BaZnSe2 (P42/m) by PET-OMat-S (machine-learned potential) => bulk modulus 23 GPa
tetragonal PtSc2Sn (P4/mmm) by DFT (PBEsol) => bulk modulus 97 GPa
cubic CaCu3O12Si4 (Im-3) by DFT (PBEsol) => bulk modulus 263 GPa
Mg3RhCu2 (P-3m1) by PET-OMAD-S (machine-learned potential) => bulk modulus 86 GPa
tetragonal Ca4GeTe5 (I4) by PET-OMAD-S (machine-learned potential) => bulk modulus 37 GPa
monoclinic BrRhTe (P2_1/m) by rVV10 => bulk modulus 39 GPa
cubic CHf2Rh6 (Fm-3m) by PET-OMAD-S (machine-learned potential) => bulk modulus 226 GPa
rhombohedral Al6Nb3Pt2W (R3m) by MACE-MPA-0 (machine-learned potential) => bulk modulus 174 GPa
rhombohedral BaGa4Pt2Rh (R-3m) by DFT (PBEsol) => bulk modulus 91 GPa
Ta12Sn3Au (Fm-3) by DFT (PBEsol) => bulk modulus 198 GPa
orthorhombic Ir6Mg5Ti (Immm) by DFT (PBEsol) => bulk modulus 169 GPa
monoclinic GeN2Sr (P2_1/c) by DFT (PBEsol) => bulk modulus 96 GPa
V4AgGaC2 (P-6m2) by MACE-MPA-0 (machine-learned potential) => bulk modulus 152 GPa
rhombohedral AsGa4InP4 (R3m) by DFT (PBEsol) => bulk modulus 77 GPa
Pt6Ni5Si (Cmmm) by DFT (PBEsol) => bulk modulus 250 GPa
tetragonal FeGeRh2 (I4/mmm) by DFT (r2SCAN) => bulk modulus 221 GPa